Computed values

Cr4GeC2As(11-20) slab (#187), 5.9 Å slab; DFT-PBEsol; work function: 4.6 eV
CaYSeS(11-20) slab (#160), 9.9 Å slab; DFT-PBEsol; work function: 2.5 eV